Computed values

SevenNet-0+D3(BJ) (machine-learned potential) gives Mg2TiSiO6 in R3 a compression modulus of 176 GPa. PBE+D3(BJ) predicts that GaAlSeS in P3m1 has a compression modulus of 33 GPa. MACE-MPA-0 (machine-learned potential) predicts that Hf4WC5 in R-3m has a compression modulus of 312 GPa. PET-MAD-S 1.6 (machine-learned potential) predicts that Sc2GaN3 in I4/mmm (keeping the Sc2AlN3 lattice) has a compression modulus of 234 GPa. PET-OMat-S (machine-learned potential) predicts that In2Ga4P3As3 in P3m1 has a compression modulus of 60 GPa. PET-OMat-S+D3(BJ) (machine-learned potential) predicts that W3MoSe6Te2 in Pmm2 has a compression modulus of 53 GPa. DFT (LDA) gives SnSi7 in P-43m a compression modulus of 84 GPa. PET-OMat-S (machine-learned potential) predicts that Cd2MgS2Se in P3m1 has a compression modulus of 50 GPa. PET-OMAD-S (machine-learned potential) gives TaW3CN3 in Cm a compression modulus of 278 GPa. MACE-MPA-0 (machine-learned potential) predicts that Ta3W2Pt5 in P4/mmm has a compression modulus of 292 GPa. PBE+D3(BJ) predicts that zinc-blende InSb has a compression modulus of 42 GPa. Measurements on InSb (F-43m) find a bulk modulus of 47 GPa (zincblende). DFT-PBE predicts that InAlO3 in R32 has a compression modulus of 186 GPa.